formula & space group & method & formation energy [eV/atom] \\
\hline
LiBC & P-6m2 & DFT-r2SCAN & -0.43 \\
triclinic K3Fe2Co10As36 & P-1 & DFT-r2SCAN & -0.30 \\